Computed values

ωB97M-V/SMD//B3LYP-D4 run on the aqueous cleavage of the Ga-O bond of Ga(OH)2(H2O)-OZn(OH)(H2O)2 (a cluster model of an oxide of In, Ga, Zn or Sn, such as IGZO or ITO) by HF, 3 further explicit waters, etchant at 1 mol/L, a path on which the metal first binds the new group (remark: this method missed its lab check; includes the metal's uptake of water; the metal may hold too few waters; forms with a further bridge, which can be much lower, were left out) finished: electronic energy of the reactant complex relative to the separated reactants = -95.9 kJ/mol, electronic energy of the first transition state relative to the separated reactants (Ga-F forms) = -67.6 kJ/mol, electronic energy of the intermediate relative to the separated reactants (with the bond whole and a new group other than water on the metal) = -92.5 kJ/mol, electronic energy of the second transition state relative to the separated reactants (Ga-O breaks) = -63.5 kJ/mol, electronic energy of the product complex relative to the separated reactants = -82.2 kJ/mol
DFT-PBEsol run on Pt ad-cluster of 2 atoms on W(110), without surface reaction (remark: the same calculation in r2SCAN+rVV10 missed its lab check) finished: energy of the heaped or upright form less the flat-lying form = 3.90 eV
r2SCAN with HSE06 band edges run on wurtzite GaN (P63mc), interstitial As (remark: a lower state may be missing; a further charge may be stable) finished: highest stable charge = 3 e, lowest stable charge = -1 e
HSE06-D3(BJ)//r2SCAN+rVV10 run on hydrogen-terminated 4H-SiC(0001) with one Si-H bond per top-layer Si atom, etch step (*C)3SiH + HCl(g) → (*C)2SiHCl + *CH (HCl breaking the Si-C back bond), 0.98 nm² surface cell (remark: r2SCAN+rVV10 missed its lab check on barriers; on the hexagonally stacked one of this polytype's two terraces) finished: activation barrier (from the adsorbed state) = 2.65 eV, transition-state energy (relative to the separated reactants) = 2.50 eV, reverse barrier = 1.49 eV, overall barrier (largest rise from any state to a later one) = 2.65 eV
HSE06 on r2SCAN+rVV10 geometries run on polar orthorhombic (Pca21) Hf0.5Zr0.5O2 with Ce on 6.25% of the cation sites, (111) film at +1% biaxial strain, one quasi-random Hf15Zr15Ce2O64 cell, lowest unconstrained path found for polarization reversal in 32 formula units finished: calculated band gap (at the transition state) = 4.08 eV
RPBE//rev-vdW-DF2 run on bond scission in adsorbed SiHF2 yielding SiHF* + F* on the Si/Ti-terminated (131) plane of the C54 polymorph of TiSi2 (Miller indices for a < b < c) (remark: not checked against measurements) finished: reaction energy (each species adsorbed separately) = -0.45 eV
PBEsol on HSE06 geometries run on tetragonal TiSrO3 (I4/mcm), Ti vacancy defect, charge -1, spin 1/2, about C1 symmetry, nucleus: Sr with 12 O at 2.50 to 2.94 Å, 2.5 Å from the atom with the most spin (remark: this charge is never the stable one; the state is in doubt; some of the distortion may be the host's own) finished: net spin on the atom (in its Voronoi cell) = 0.001 electrons
a collision-limit estimate on PBE0-D3(BJ) run on gas-phase reaction GaBr3(NMe3) → GaBr3 + NMe3 (remark: not checked against measurements) finished: log10 of an upper bound on the high-pressure rate constant in s⁻¹ (200 °C) = 2.7, log10 of an upper bound on the high-pressure rate constant in s⁻¹ (300 °C) = 5.5, log10 of an upper bound on the high-pressure rate constant in s⁻¹ (400 °C) = 7.5
scalar-relativistic r2SCAN run on an isolated pair of neutral Ar and Rh atoms, lowest electronic state found, classical scattering by the repulsive part of the potential, by centre-of-mass energy (remark: not checked against measurements) finished: momentum-transfer cross section (at 100 eV) = 3.84 Å², momentum-transfer cross section (at 300 eV) = 2.38 Å², momentum-transfer cross section (at 1000 eV) = 1.29 Å², momentum-transfer cross section (at 3000 eV) = 0.629 Å²
rev-vdW-DF2 run on W_Ta defect 1.3 Å beneath the Al-terminated (110) surface of Al3Ta finished: height of W above the clean surface's top atoms = -1.34 Å, displacement of W from the lattice site = 0.08 Å, distance from W to the nearest Al = 2.62 Å, Bader charge of W = -2.37 e, largest displacement of a host atom = 0.04 Å
PBEsol ΔSCF on r2SCAN geometries run on ordered Hf0.5Zr0.5O2 (Pc), complex of substitutional C on the O site and H at an interstitial site, polar orthorhombic phase, Hf and Zr in alternate (001) planes, charge +1, on the O site with 2 Zr at 2.04 to 2.16 Å and 1 Hf at 2.13 Å, atom: C with 1 H at 1.09 Å, 1 O at 1.55 Å, 1 Zr at 2.12 Å and 1 Hf at 2.21 Å, part of the defect (remark: such values missed their lab check) finished: core-level C 1s binding-energy shift (relative to C on O's site at charge -2) = 3.34 eV
DFT-r2SCAN run on amorphous In-Ga-O with In:Ga = 1:1, O atom (bonded to 1 In and 2 Ga; to 2 In and 2 Ga without the defect; 2.22 Å from the defect) at interstitial H (charge -1; as a hydroxyl; nearest metals Ga at 2.4 Å, In at 2.6 Å, In at 2.7 Å, Ga at 2.8 Å and Ga at 2.9 Å) (remark: not checked against measurements; a learned potential made the glass; the structure isn't a minimum in HSE06; metals trap two of the electrons, and in HSE06 such forms are almost never as stable as charge +1; includes a lasting rearrangement of the glass; without the cell's charged background, about 0.2 eV higher per unit of positive charge; with the core hole its sign may differ) finished: initial-state O 1s binding-energy shift (relative to its element's mean in the defect-free film) = -0.41 eV, initial-state O 1s binding-energy shift (relative to the same atom without the defect) = -0.32 eV
HSE06 on r2SCAN geometries run on amorphous InGaZnO_x (In/Ga/Zn molar ratio 1/3/2), O vacancy (charge +1; the missing O was bonded to 2 In and 1 Ga; nearest metals In at 1.6 Å, In at 2.3 Å, Ga at 2.8 Å, Zn at 3.3 Å and Ga at 3.4 Å) (remark: not checked against measurements; a learned potential made the glass; this form is never the stable one in HSE06) finished: standard deviation of the whole ESR pattern from In, Ga and H hyperfine splittings = 467.6 mT, standard deviation of the whole ESR pattern from In, Ga and H hyperfine splittings (without the nucleus that adds most) = 44.0 mT, participation ratio of the spin (as a share of a cell of about 170 atoms) = 0.030
r2SCAN-D4//ωB97X-D3(BJ) run on the gas-phase dissociation NbOCl2 → NbCl2 + O (remark: not checked against measurements) finished: bond dissociation energy at 0 K = 7.45 eV
r2SCAN+rVV10 run on amorphous hydrogenated silicon carbonitride (a-SiCN:H) containing 39 at.% hydrogen (Si36N22C28H54 model), reaction Si-CH3 + CH3OH → Si-OCH3 + CH4 of one molecule with one Si-CH3 bond, after the molecule has cleaved one typical 1.86 Å bond between the attacked Si center with 3 N and 1 C ligands and a leaving C connected to 3 H and 1 Si at 109, 112 and 113 degrees to that bond (remark: the glass is a bond-switching model) finished: Bader charge of the attacked Si = 3.13 e, Bader charge of the molecule's O = -1.40 e
DFT-HSE06 run on cubic Sc2O3 (Ia-3), C on Sc's site, on the 24d site with 6 O neighbours at a mean 2.12 Å (remark: the host's gap may be too narrow; this method missed its lab check) finished: transition level above valence band (+1/-1) = 3.90 eV, transition level below conduction band (+1/-1) = 1.81 eV
r2SCAN+rVV10 run on fluorinated monoclinic ZrO2(-111), with 18.0 F per nm², band of the Zr-F stretch of F bonded to Zr (6 modes per cell), cell area 1.3 nm² (remark: such values missed their lab check in r2SCAN+rVV10) finished: harmonic wavenumber (intensity-weighted mean) = 654 cm-1
HSE06 on r2SCAN geometries run on amorphous InGaZnO_x (In/Ga/Zn molar ratio 2/1/1), O atom (bonded to 3 In at 2.06 to 2.11 Å), defect-free, melt-quenched sample 7 (remark: such values missed their lab check; a learned potential made the glass) finished: quadrupole coupling C_Q of ¹⁷O = 5.88 MHz
DFT-HSE06 run on tetragonal MgF2, substitutional Sc on the Mg site, Δμi = 0 for all elements, relative to the elemental phases (remark: a hybrid suits this metal reservoir poorly; not checked against measurements) finished: formation energy with Fermi level in mid gap = -2.02 eV, most stable charge with Fermi level in mid gap = 1 e, formation energy with Fermi level at valence band top (charge +1) = -6.76 eV, formation energy with Fermi level at valence band top (charge 0) = 0.96 eV
HSE06 + Boltzmann transport with a constant relaxation time run on CrB-type NbB, relaxed using the r2SCAN functional, c the shortest axis and b the longest (remark: the same calculation in r2SCAN missed its lab check on Hall coefficients for a constant mean free path) finished: ordinary weak-field Hall coefficient at 295 K (negative if electron-like) (field along a) = -5.07 ×10⁻¹⁰ m³/C, ordinary weak-field Hall coefficient at 295 K (negative if electron-like) (field along b) = -4.20 ×10⁻¹⁰ m³/C, ordinary weak-field Hall coefficient at 295 K (negative if electron-like) (field along c) = -9.00 ×10⁻¹⁰ m³/C, ordinary weak-field Hall coefficient at 295 K (negative if electron-like) (averaged over directions) = -6.09 ×10⁻¹⁰ m³/C
r2SCAN on HSE06 geometries run on C (Fd-3m), complex of a native C interstitial and H at an interstitial site, charge 0, spin 1/2, about Cs symmetry, nucleus: C with 4 C at 1.50 to 1.56 Å, 2.21 Å from the atom with the most spin, mean of 2 alike finished: net spin on the atom (in its Voronoi cell) = 0.032 electrons
DFT-r2SCAN run on amorphous In-Ga-Zn oxide (In:Ga:Zn = 3:1:1), O atom (bonded to 1 In, 1 Ga and 2 Zn; 3.17 Å from the defect) at an O vacancy (charge +2; the missing O was bonded to 2 In and 2 Zn; nearest metals In at 2.0 Å, Zn at 2.3 Å, Zn at 2.3 Å, In at 3.0 Å and Zn at 3.4 Å) (remark: not checked against measurements; a learned potential made the glass; includes a lasting rearrangement of the glass; without the cell's charged background, about 0.2 eV higher per unit of positive charge; with the core hole its sign may differ) finished: initial-state O 1s binding-energy shift (relative to its element's mean in the defect-free film) = 1.16 eV, initial-state O 1s binding-energy shift (relative to the same atom without the defect) = 0.33 eV
scalar-relativistic Hartree-Fock run on isolated neutral Sb–Tl atom pair, lowest electronic state found, head-on collision, vs. center-of-mass energy (remark: not checked against measurements; lacks spin-orbit coupling, which matters here) finished: distance of closest approach (at 1 eV) = 2.386 Å, distance of closest approach (at 3 eV) = 2.166 Å, distance of closest approach (at 10 eV) = 1.874 Å, distance of closest approach (at 30 eV) = 1.589 Å, distance of closest approach (at 100 eV) = 1.295 Å
optB86b-vdW on r2SCAN geometries run on MoC (P-6m2), Mo vacancy migration, self-diffusion, μ limits set by elemental reference phases or by vacancy formation energy reaching zero, no competing compounds included (remark: the same calculation in r2SCAN missed its lab check; diffusion in real samples may be far faster) finished: activation energy of diffusion with equilibrium vacancies (Mo-rich) = 9.25 eV, activation energy of diffusion with equilibrium vacancies (C-rich) = 8.80 eV